DFT results

low-density amorphous SiO2, one triplet O2 molecule, bottleneck of one cell, centre to nearest atom in the undisturbed glass: 3.41 Å, closest contact: O–O 3.04 Å, transition state / r2SCAN+rVV10 (remark: the glass is a bond-switching model; the search can miss sites where the gas takes an electron or reacts; the top is approximate, as no saddle converged) / maximum guest harmonic frequency in the frozen-host approximation 1640 1/cm / 2nd highest harmonic normal-mode frequency of the gas species with the glass network fixed 50 1/cm / 3rd highest harmonic eigenfrequency of the guest with the glass immobilised 40 1/cm
trisilylamine adsorbed on amorphous InGaZnO4 with 6.9 OH per nm², coverage 0.86 per nm², intact / r2SCAN+rVV10 (remark: not checked against measurements; one small patch, and a learned potential made the glass; the surface is metastable, as it has a lower form; at best metastable, as a reacted form is lower in r2SCAN+rVV10) / E_ad (negative values indicate attraction to the surface) -0.88 eV